First-principles data

formula; symmetry; system; method; remark; result
BaCu2Sb2; I4/mmm; -; r2SCAN+rVV10, for the best-conducting or the mean polarisation; above a zero of ε1 at 1.39 eV that is too damped to count; lowest plasmon excitation energy (polarization-averaged or polarized along the best-conducting direction) 12.53 eV
CsRu2As2; I4/mmm; -; r2SCAN, for the best-conducting or the mean polarisation; -; lowest plasmon excitation energy (polarization-averaged or polarized along the best-conducting direction) 13.81 eV
CaGaGe; P6_3/mmc; -; r2SCAN, for the best-conducting or the mean polarisation; -; lowest plasmon excitation energy (polarization-averaged or polarized along the best-conducting direction) 13.73 eV
CsZr2Te6; Immm; wavelength: 633, thickness: 10; r2SCAN, for the best-conducting or the mean polarisation; -; "lowest plasmon excitation energy (polarization-averaged or polarized along the best-conducting direction) 12.42 eV; threshold energy for interband transitions to give ε″ = 1 (most conductive or averaged polarisation) 0.84 eV"